First-principles data

With r2SCAN ΔSCF, we obtain for a Ga atom (with a share of the trapped electrons; neighbours O at 1.87, 1.88 and 1.92 Å; nearest metal Ga at 2.40 Å; 4.55 Å from the defect) at an O vacancy holding one H (charge -1; as H on metal; the missing O was bonded to 1 In and 2 Ga; nearest metals Ga at 1.6 Å, In at 2.1 Å, Ga at 2.5 Å, Zn at 3.4 Å and In at 3.5 Å) in low-density amorphous InGaZnO4 (5.53 g/cm³) (remark: not checked against measurements; a learned potential made the glass; metals trap two of the electrons, and in HSE06 such forms are almost never as stable as charge +1; includes a lasting rearrangement of the glass; without the cell's charged background, about 0.2 eV higher per unit of positive charge) a gallium 2p core-level binding energy minus its mean value in the film without defects of -0.37 eV. With optB88-vdW//rev-vdW-DF2, we obtain for the cleavage of adsorbed CH2NH into adsorbed CHNH and one H adatom on the Si-terminated (021) face of TiSi2 in the C49 structure (lattice constants ordered a < c < b) (remark: not checked against measurements; the surface itself rearranges) a reaction energy with each species adsorbed separately of 0.15 eV. With transition-state theory on r2SCAN+rVV10, we obtain for one Ru adatom on 0.25 ML C/Rh(111) (remark: not checked against measurements; the adatom is metastable, as it's lower once it enters or rearranges the surface; the slab's magnetism may be an artefact; the added element's arrangement is assumed; the prefactor is assumed, and may be tenfold off) a hop frequency per pathway in the easiest direction at 25 °C of 1.8e-16 s⁻¹, a hop frequency per pathway in the easiest direction at 100 °C of 1.2e-10 s⁻¹, a hop frequency per pathway in the easiest direction at 250 °C of 0.00060 s⁻¹ and a hop frequency per pathway in the easiest direction at 400 °C of 3.2 s⁻¹. Calculations on a Na dopant on a Sc site in monoclinic ordered Sc0.125Al0.875N [Cm, monoclinic] (ordered alloy) with r2SCAN meta-GGA (remark: this charge state isn't settled) yield a d_min(Na–N), q = +4 of 2.30 Å, a displacement of Na from the lattice site in charge state +4 of 1.30 Å, a d_min(Na–N), q = -1 of 2.14 Å and a displacement of Na from the lattice site in charge state -1 of 0.06 Å. With r2SCAN meta-GGA, we obtain for an O atom (bonded to 2 In and 1 Ga; 2.96 Å from the defect) at an O vacancy (charge 0; the missing O was bonded to 3 In and 1 Ga; nearest metals In at 1.3 Å, Ga at 2.0 Å, In at 2.4 Å, In at 2.5 Å and Zn at 3.1 Å) in amorphous oxide with a metal composition of In:Ga:Zn = 1:2:1 (remark: not checked against measurements; a learned potential made the glass; with the core hole its sign may differ) an initial-state contribution to the O 1s binding energy shift from the average over O atoms in the defect-free film of -0.08 eV and an initial-state oxygen 1s core-electron binding energy minus that of the same atom without the defect of 0.22 eV. Calculations on gaseous Si(SiH3)F2 (name: difluoro(silyl)silicon) with binary-encounter-Bethe (BEB) theory on Hartree-Fock orbitals with an ωB97M-V threshold (remark: not checked against measurements) yield a 10 eV total electron ionisation (EI) cross-section of 0.211 Å², a 12 eV total electron ionisation (EI) cross-section of 0.456 Å², a 15 eV total electron ionisation (EI) cross-section of 1.12 Å², a 20 eV total electron ionisation (EI) cross-section of 2.73 Å², a 30 eV total electron ionisation (EI) cross-section of 5.58 Å² and a 50 eV total electron ionisation (EI) cross-section of 7.87 Å². With LDA on PBEsol geometries, we obtain for randomly placed Ni atoms on Si sites in NiSi [Pnma] (12.0 per 100 lattice sites, or 24% of the Si sites) (remark: the lattice partly rebuilt itself on relaxing; a cell changed shape, which a film might not allow) a DOS at EF of 0.45 states/(eV atom). With ωB97M-V//r2SCAN+rVV10, we obtain for W(CO)6 adsorbed on chlorinated monoclinic HfO2(-111), with 2.3 terminal Cl and 6.9 bridging Cl per nm² (coverage 0.76 per nm², intact) (remark: not checked against measurements) a ΔE_ads (negative means binding) of -0.55 eV. With HSE06 hybrid DFT, we obtain for an O interstitial (O_{i}) in 4H-silicon carbide [P63mc, No. 186] (N↑ − N↓ equivalent to 1 μB at q = -1 and 0 μB at q = -2, higher-lying local minimum at q = -1) (remark: one charge is never the lowest (negative U)) an offset ΔQ of the potential energy curve minima for charge states -1 and -2 of 1.45 amu^½ Å and a largest atomic displacement between the -1 and -2 charge states of 0.21 Å. Calculations on free-standing puckered SnS ML with O at one S site with HSE06 hybrid DFT (remark: the defect holds the carrier little better than the perfect sheet does; the carrier is lower when delocalised; the same atoms are lower as another defect; one charge is never the lowest in HSE06 (negative U); such values missed their lab check) yield a (-/2-) defect level above the top of the valence band of 2.22 eV, a (-/2-) defect level below the bottom of the conduction band of 0.01 eV and a CTL (-1/-2) w.r.t. vacuum of -2.99 eV. With CCSD(T)//ωB97X-D3(BJ), we obtain for the gas-phase dissociation SnMe2(NH2) → SnMe(NH2) + CH3 (remark: not checked against measurements) a bond dissociation energy at 0 K of 1.19 eV. Calculations on AlH(CH3)I* on Al/Sc-terminated Al3Sc(111) with detailed balance with unit sticking on rev-vdW-DF2 (remark: this method missed its lab check on binding energies; some starts fell apart, so it may be short-lived) yield a log10 k_des (s⁻¹) at 200 °C of -2.5, a log10 k_des (s⁻¹) at 300 °C of 0.9 and a log10 k_des (s⁻¹) at 400 °C of 3.3. With DLPNO-CCSD(T)/CBS//B3LYP-D4 plus ωB97M-V/SMD solvation, we obtain for the aqueous reaction H14F2Si10 (SMILES F[Si]1(F)[SiH]2[SiH2][SiH]3[SiH2][SiH]([SiH2]2)[SiH2][SiH]1[SiH2]3) + H2O → H16F2OSi10 (SMILES O[Si](F)(F)[SiH]1[SiH2][SiH]2[SiH2][SiH2][SiH2][SiH]([SiH2]2)[SiH2]1) (1 mol dm⁻³ in pure water, undissociated forms, no explicit solvent) (remark: checked against only a few measurements) a Gibbs free energy change for the reaction at 25 °C of -74.5 kJ/mol. With CCSD(T)//ωB97X-D3(BJ), we obtain for the gas-phase dissociative electron attachment e⁻ + TiEtCl → TiEt + Cl⁻ (remark: not checked against measurements) a 0 K thermochemical threshold energy of 1.64 eV. Calculations on the reaction [C2H4S2]H* + MoO2Cl2 → [C2H4S2]MoO2Cl* + HCl at a full inhibitor layer of 1,2-ethanedithiol (bound by ethanedithiol + NH2* → C2H5S2* + NH3; 3.4 per nm²), less one molecule per cell, on a-Si3N4 slab terminated by NH2 (4.3 nm⁻²) and NH (4.3 nm⁻²) (cell footprint 1.16 nm²) with ωB97M-V//r2SCAN+rVV10 (remark: not checked against measurements; its edge-sharing tetrahedra may be unusually reactive; one patch of a glass that a learned potential made; the reference layer relaxed to a lower form; the slab has a lower form) yield an energy of the transition state with respect to the separated reactants of 0.22 eV, an activation energy Ea referenced to the adsorbed state of 1.18 eV, a ΔEr for forming the adsorbed products from the non-interacting reactants of -0.15 eV and a ΔE, separated reactants → separated products of 0.03 eV. Calculations on an isolated system of one neutral cadmium atom and one neutral gold atom (lowest electronic state found, relative to the separated-atom limit) with scalar-relativistic MP2 (remark: not checked against measurements) yield an interaction energy ΔE_int at 1.5 Å of 36.07 eV, an interaction energy ΔE_int at 1.6 Å of 22.74 eV, an interaction energy ΔE_int at 1.8 Å of 8.266 eV, an interaction energy ΔE_int at 2 Å of 2.196 eV, an interaction energy ΔE_int at 2.2 Å of -0.172 eV and an interaction energy ΔE_int at 2.4 Å of -0.924 eV.